DFT (r2SCAN) run on Na₅Y₄Si₄O₁₆F (space group I-4) finished: electron Frohlich coupling = 2.89, electron polaron binding = 176 meV, electron polaron mass = 0.97 m_e, hole Frohlich coupling = 11.1, mean longitudinal polar phonon = 59 meV